{"formula": "low-density a-InGaZnO4 (ρ = 5.24 g/cm³)", "case": "Ga atom (with a share of the trapped electrons; neighbours O at 1.85, 1.91 and 1.93 Å; nearest metal In at 2.60 Å; 2.54 Å from the defect) at interstitial H (charge -1; as a hydroxyl; nearest metals Ga at 2.5 Å, In at 2.6 Å, In at 2.8 Å, In at 2.8 Å and In at 3.1 Å)", "xc": "LAK on r2SCAN geometries", "remark": "such values missed their lab check; a learned potential made the glass; metals trap two of the electrons, and in HSE06 such forms are almost never as stable as charge +1", "C_Q (e²qQ/h) of ⁷¹Ga [MHz]": -28.0, "quadrupole asymmetry parameter η": 0.47}
{"formula": "amorphous InGaZnO_x (In/Ga/Zn molar ratio 1/3/6)", "case": "Ga atom (neighbours O at 1.82, 1.89 and 1.90 Å; H at 1.55 Å; nearest metal Zn at 2.90 Å; 1.55 Å from the defect) at an O vacancy holding one H (charge +1; as H on metal; the missing O was bonded to 2 Ga and 1 Zn; nearest metals Ga at 1.8 Å, Zn at 2.3 Å, Ga at 2.3 Å, Zn at 3.1 Å and Ga at 3.1 Å)", "xc": "HSE06 on r2SCAN geometries", "remark": "such values missed their lab check; a learned potential made the glass", "C_Q (e²qQ/h) of ⁷¹Ga [MHz]": -26.4, "quadrupole asymmetry parameter η": 0.37}
{"formula": "amorphous InGaZnO_x (In/Ga/Zn molar ratio 5/1/3)", "case": "Ga atom (bonded to 5 O; 2.94 Å from the defect) at interstitial H (charge -1; as a hydroxyl; nearest metals Zn at 2.4 Å, In at 2.6 Å, Zn at 2.6 Å, In at 2.7 Å and Zn at 2.9 Å)", "xc": "HSE06 on r2SCAN geometries", "remark": "such values missed their lab check; a learned potential made the glass; it may ionize in a larger cell; metals trap two of the electrons, and in HSE06 such forms are almost never as stable as charge +1; includes a lasting rearrangement of the glass", "C_Q (e²qQ/h) of ⁷¹Ga [MHz]": -6.2}
{"formula": "amorphous Ga2O3", "case": "Ga atom (bonded to 5 O at 1.81 to 2.09 Å), defect-free, melt-quenched sample 3", "xc": "r2SCAN with semicore states", "remark": "such values missed their lab check; a learned potential made the glass", "C_Q (e²qQ/h) of ⁷¹Ga [MHz]": -25.2}
{"formula": "non-crystalline Ga-Zn oxide of metal composition Ga:Zn = 5:1", "case": "Ga atom (bonded to 5 O; 2.52 Å from the defect) at interstitial H (charge +1; as a hydroxyl; nearest metals Ga at 2.5 Å, Ga at 2.5 Å, Zn at 2.5 Å, Zn at 2.5 Å and Ga at 2.6 Å)", "xc": "HSE06 on r2SCAN geometries", "remark": "such values missed their lab check; a learned potential made the glass; includes a lasting rearrangement of the glass", "C_Q (e²qQ/h) of ⁷¹Ga [MHz]": -24.9}
{"formula": "amorphous InGaZnO_x (In/Ga/Zn molar ratio 2/1/1)", "case": "Ga atom (bonded to 4 O; 3.37 Å from the defect) at an O vacancy holding one H (charge +1; as H on metal; the missing O was bonded to 1 Ga and 2 Zn; nearest metals Ga at 1.9 Å, Zn at 2.0 Å, Zn at 2.8 Å, Zn at 3.0 Å and Zn at 3.3 Å)", "xc": "HSE06 on r2SCAN geometries", "remark": "such values missed their lab check; a learned potential made the glass", "C_Q (e²qQ/h) of ⁷¹Ga [MHz]": 10.9}
{"formula": "amorphous InGaZnO_x (In/Ga/Zn molar ratio 1/4/1)", "case": "Ga atom (bonded to 4 O at 1.83 to 1.87 Å) (the highest in coupling of 4 such), defect-free, melt-quenched sample 1", "xc": "r2SCAN with semicore states", "remark": "such values missed their lab check; a learned potential made the glass", "C_Q (e²qQ/h) of ⁷¹Ga [MHz]": 21.7}
{"formula": "amorphous InGaZnO_x (In/Ga/Zn molar ratio 2/2/1)", "case": "Ga atom (bonded to 4 O; 2.37 Å from the defect) at interstitial H (charge -1; as a hydroxyl; nearest metals Ga at 2.4 Å, In at 2.6 Å, In at 2.6 Å, In at 2.6 Å and In at 2.9 Å)", "xc": "HSE06 on r2SCAN geometries", "remark": "such values missed their lab check; a learned potential made the glass; it may ionize in a larger cell; metals trap two of the electrons, and in HSE06 such forms are almost never as stable as charge +1", "C_Q (e²qQ/h) of ⁷¹Ga [MHz]": -8.2}